Compound	System	Method	Remark	Result
NHNH adsorbed on Mo/N-terminated β-Mo2N(001)	-	optB88-vdW//rev-vdW-DF2	the same calculation in rev-vdW-DF2 missed its lab check on binding energies	harmonic-oscillator adsorption free energy at 10 Pa, 200 °C -2.24 eV; harmonic-oscillator adsorption free energy at 10 Pa, 300 °C -1.97 eV; harmonic-oscillator adsorption free energy at 10 Pa, 400 °C -1.70 eV
Mo(110), with half a layer of O in threefold hollows (2×1)	surface Mo atom (bonded to 2 O and 10 Mo, and to I of the adsorbate; 1.0 Å below the adsorbate-free surface's top heavy atom; one of 2 alike) beside reacted SiH2I2 (split into SiH2 (on O) and 2 × I (on Mo)), coverage 0.89 per nm²	r2SCAN on r2SCAN+rVV10 geometries	other products may be lower	Bader effective charge of molybdenum in the ground state 0.55 e; final-state Bader charge of Mo, including the core-hole charge 0.12 e; range of initial-state Mo 3d5/2 core-level shifts among like atoms (max − min) 0.07 eV
bare Si(100), with buckled dimers (p(2×2))	Nb atom (in Cl2Nb; bonded to 2 Cl, and to 3 Si of the surface) of reacted NbCl5 (split into Cl2Nb (on Si) and 3 × Cl (on Si)), coverage 0.85 per nm²	HSE06 ΔSCF on r2SCAN+rVV10 geometries	its lab check passed, but had no case like this; its calibration, in a metal, may not carry over; other products may be lower; less sure, as electrons probably drifted into a level that the hole pulls down; less sure for a transition metal in a compound	Nb 3d5/2 core ionization energy (relative to the vacuum level of the surface with no adsorbate, calibrated using one experimental peak) 209.42 eV
In-doped Ge (Fd-3m, 2.0×10²⁰ cm⁻³, 0.463 at.% substitutional In)	neutral dopants on a regular lattice, r2SCAN cell of the dopant-free crystal, SOC off, L valley used for the CBM	r2SCAN meta-GGA	not checked against measurements	conduction valley offset ΔE_Γ from the band edge (undoped host) -0.062 eV; shift of the Γ-point conduction band valley relative to E_C after doping 0.004 eV; energy of the Δ valley (0.81 of the way from Γ to X) above the conduction band minimum in the undoped host 0.346 eV; (E_Δ − E_c)_doped − (E_Δ − E_c)_undoped for the conduction valley at k = 0.81 ΓX -0.007 eV
La-substituted wurtzite Al0.75Sc0.25N (16.7% cation-site substitution)	film orientation (0001), +2% biaxial strain, Al28Sc12La8N48 simulation cell, one quasi-random structure	r2SCAN+rVV10	-	crystal density 4.103 g/cc; effective polar phonon wavenumber perpendicular to c 466 cm^-1; effective IR-active phonon frequency for E ∥ c 398 cm^-1
clean (111) facet of Pt	reaction aniline → C6H6N* + H* (by C-H scission), supercell area of 1.07 nm²	RPBE//r2SCAN+rVV10	r2SCAN+rVV10 missed its lab check on barriers; its electronic state is in doubt	activation energy from the adsorbed state 1.60 eV; transition-state energy referenced to the reactants at infinite separation 1.41 eV
D023 Al3Zr(114) / 7.7 Cl atoms per nm² / D023 Al3Zr(114) junction	order bottom → top, close-packed rows parallel, leads in twin relation	RPBE	the same calculation in r2SCAN missed its lab check; an idealized interface; the parted faces rebuild; a small or negative work is unsure; a lower structure may exist	work of separation W_sep at the weakest plane 0.02 J/m2
Σ29 (423)[11-2] symmetric tilt grain boundary in diamond-cubic Ge	-	r2SCAN meta-GGA	not checked against measurements; a lower structure may exist; may depend on the cell's size	work of separation relative to the crystal's relaxed free surfaces 1.68 J/m2